First-principles data

WSTe (Imm2, #44), 2D form, 2-layer by HSE06+D3(BJ) => electron effective mass 0.41 m_e
Sn3Ge3S4Se8, 2D form by PBEsol => electron effective mass 0.37 m_e
Cd3Hg2Se2Te3 (Cm, #8) by r2SCAN => electron effective mass 0.03 m_e
LaGaSe2 (Pmc21, #26) by r2SCAN => electron effective mass 0.57 m_e